formula	system	theory	remark	result
reaction W((CH3)3CN)* → W(CH3C(CH2)(CH3)N)* + H* on W(110)	-	harmonic transition-state theory on rev-vdW-DF2	this method missed its lab check on barriers; a bond is so stretched that an adsorbate may be little more than its pieces; a ligand is bound by another atom than usual; the barrier may be too low, as DFT didn't follow the whole path	lg(k_fwd/s⁻¹) at 200 °C 6.5; lg(k_fwd/s⁻¹) at 300 °C 7.6; lg(k_fwd/s⁻¹) at 400 °C 8.3
conversion of the ring species cyclo[CH(SiH2)CHCHCHCH]* to cyclo[CH(SiH)CHCHCHCH]* with release of H* onto Si/Ti-terminated Ti5Si3(0001)	-	harmonic transition-state theory on optB88-vdW//rev-vdW-DF2	the same calculation in rev-vdW-DF2 missed its lab check on barriers; the program warned about an electronic state; the barrier may be too low, as DFT didn't follow the whole path	lg(k_fwd/s⁻¹) at 200 °C 6.7; lg(k_fwd/s⁻¹) at 300 °C 7.9; lg(k_fwd/s⁻¹) at 400 °C 8.8; log10 of the backward rate constant in site⁻¹ s⁻¹ at 300 °C and unit coverages 2.8
the reaction HCOOH* → HCO* + OH* on Ir(211) precovered with 1.6 hfac per nm²	1.82 nm² cell, hfac: hexafluoroacetylacetonate	harmonic transition-state theory on rev-vdW-DF2	this method missed its lab check on clean surfaces' barriers; the barrier may be too high, as the path starts above the reactants' lowest state	lg(k_fwd/s⁻¹) at 200 °C 2.0; lg(k_fwd/s⁻¹) at 300 °C 3.7; lg(k_fwd/s⁻¹) at 400 °C 4.9; log10 of the backward rate constant in site⁻¹ s⁻¹ at 300 °C and unit coverages -1.0
TiCl(ad) → Ti(ad) + Cl(ad) on the Al-terminated Al3Ti(110) slab pre-dosed with 10.7 C per nm²	1.4 nm² cell	harmonic transition-state theory on rev-vdW-DF2	this method missed its lab check on clean surfaces' barriers; the surface itself rearranges; an adsorbed state may be short-lived; the layer has a lower arrangement that the search missed; may include a further rebuilding of the surface	lg(k_fwd/s⁻¹) at 200 °C 9.4; lg(k_fwd/s⁻¹) at 300 °C 9.9; lg(k_fwd/s⁻¹) at 400 °C 10.3